Simulation summary

cubic ZrAgCu4 (No. 216) by HSE → E_f -0.13 eV atom⁻¹
monoclinic ordered ZnSnP0.5As1.5 (No. 5) by HSE → E_f -0.27 eV atom⁻¹
phi-AgIn2 (No. 140) by GGA-PBEsol → E_f -0.05 eV atom⁻¹
cubic NaCaAs (No. 216) by LDA → E_f -0.89 eV atom⁻¹
triclinic K4NiP2S8 (No. 2) by LDA → E_f -0.96 eV atom⁻¹
rhombohedral ordered ZnSe0.4Te0.6 (No. 160) by LDA → E_f -0.35 eV atom⁻¹
tetragonal ordered Ni2Ge0.5Si0.5 (No. 123) by HSE → E_f -0.27 eV atom⁻¹
monoclinic BaSr2Mg2O5 (No. 12) by r²SCAN → E_f -2.68 eV atom⁻¹
trigonal AlPbO3 (No. 162) by SCAN (remark: doubtful: it includes the strain energy of another functional's geometry) → E_f -2.09 eV atom⁻¹
orthorhombic Rh2Ru (No. 71) by r²SCAN → E_f 0.01 eV atom⁻¹
orthorhombic LuTaN2O (No. 26) by HSE → E_f -1.98 eV atom⁻¹
CdZn5STe5 (Cm) by PET-OMAD-S (machine-learned potential) → E_f -0.43 eV atom⁻¹
tetragonal MgNi2Si2 (No. 139) by TM → E_f -0.43 eV atom⁻¹
trigonal MgScTi (No. 156) by r²SCAN → E_f 0.09 eV atom⁻¹
KBiO2 (C2/c) by GGA-PBEsol → E_f -1.41 eV atom⁻¹
tetragonal Hf2WB2 (No. 127) by r²SCAN → E_f -0.61 eV atom⁻¹